formula	case	functional	remark	¹¹⁵In NQCC (C_Q) [MHz]
amorphous InGaZnO4 (cooled at 3 K/ps)	In atom (bonded to 6 O at 2.12 to 2.24 Å), defect-free, quenched sample 4	HSE06 on r2SCAN geometries	such values missed their lab check, which had only other elements; a learned potential made the glass	110